Computed values

Crystal  Symmetry  System  Functional  Remark  Surface energy σ [J m-2]  measured
layered hexagonal AlN  -  (10-10) facet, 5.7 Å film  PBE+D3(BJ)  doubtful: it includes the strain energy of another functional's geometry  2.26  -
zinc-blende GaAs  F-43m  (110) surface, 22.0 Å film  revPBE  doubtful: it includes the strain energy of another functional's geometry  0.47  surface energy = 0.86 J/m² (zinc-blende, (110) face)
Ga2S2Se  Imm2  (100) facet, 3.7 Å film  GGA-PBE  -  0.27  -
AlCu  R-3m  (10-10) facet, 4.8 Å film  EAM (force field)  -  1.41  -
AlMn2Zn  P4/mmm  (110) facet, 5.8 Å film  PET-OMat-S (machine-learned potential)  -  1.67  -
rock-salt BaS  Fm-3m  (110) surface, 20.2 Å film  GGA-PBE  doubtful: it includes the strain energy of another functional's geometry  0.66  -
CrN2Ti  P4/mmm  (110) facet, 4.2 Å film  GGA-PBEsol  -  1.35  -
SSeZn2  P3m1  (11-20) facet, 9.9 Å film  PET-OMAD-S (machine-learned potential)  -  0.38  -
IrNiSi2  Pmn2_1  (010) facet, 10.5 Å film  MACE-MPA-0 (machine-learned potential)  -  2.07  -
Al2Ga  C2/m  (100) facet, 7.0 Å film  GGA-PBEsol  -  0.71  -
NiPdSi2  Pmn2_1  (100) facet, 6.8 Å film  GGA-PBEsol  -  1.80  -
CGePb2  R3m  (11-20) facet, 4.0 Å film  SevenNet-l3i5 (machine-learned potential)  -  0.41  -
FeNi2Pt  Pmmm  (110) facet, 6.2 Å film  PET-OMat-S (machine-learned potential)  -  1.81  -
S3Te2Zn5  C2  (100) facet, 17.8 Å film  GGA-PBEsol  -  0.75  -
wurtzite InN  -  (11-20) facet, 8.8 Å film  GGA-PBEsol  -  1.46  -
Mo2Nb2W  Fmm2  (010) facet, 9.1 Å film  GGA-PBEsol  doubtful: it includes the strain energy of another functional's geometry  3.07  -
Cd3SeTe2  Imm2  (010) facet, 20.6 Å film  r²SCAN+D4  doubtful: it includes the strain energy of another functional's geometry  0.34  -
α-MoSi2  -  (110) facet, 9.0 Å film  PET-MAD-S 1.6 (machine-learned potential)  -  2.19  -
As2Ta  C2/m  (001) facet, 13.5 Å film  RPBE  doubtful: it includes the strain energy of another functional's geometry  1.60  -
wilkmanite (Ni3Se4)  -  (001) facet, 5.3 Å film  BLYP  doubtful: it includes the strain energy of another functional's geometry  0.50  -
orthorhombic PtSi  Pnma  (010) surface, 5.4 Å film  LDA  doubtful: it includes the strain energy of another functional's geometry  1.95  -
bcc Nb  -  (001) facet, 11.4 Å film  WC  doubtful: it includes the strain energy of another functional's geometry  2.65  Nb (Im-3m): mean surface energy = 2.1 J/m² (high temperature, printed temperature unit doubtful)
GeIrPtSi  Pmc2_1  (010) facet, 18.2 Å film  r²SCAN+SOC  doubtful: it includes the strain energy of another functional's geometry  2.05  -
rock-salt ClNa  Fm-3m  (110) facet, 9.9 Å film  WC  doubtful: it includes the strain energy of another functional's geometry  0.38  ClNa (Fm-3m): surface energy = 0.3 J/m² (single crystal)